{"compound": "Eu₂Pt₆Si", "space_group": "C2/m", "method": "PBEsol", "frequency of the lowest Γ-point optical mode (negative values denote imaginary frequencies) [cm^-1]": 62.72}
{"compound": "C₈H₃₂B₆CrO₂", "space_group": "P2₁/c", "system": "under 4.5 GPa pressure", "method": "HSE06", "remark": "not the ground state; doubtful: the run may have ended in a false, metastable or unconverged electronic or spin state", "effective mass of electrons [m₀]": 5.01}
{"compound": "Sc₆ZnS₂", "space_group": "P6̄2c", "method": "WC", "remark": "doubtful: it includes the strain energy of another functional's geometry", "formation energy per atom [eV atom⁻¹]": -0.90}
{"compound": "TiNiZn₅", "space_group": "P4/mmm", "system": "(001) plane strained biaxially by +2.4%, remaining dimensions unchanged", "method": "PBEsol", "remark": "doubtful", "ΔE vs. the undeformed cell [meV atom⁻¹]": 10.40}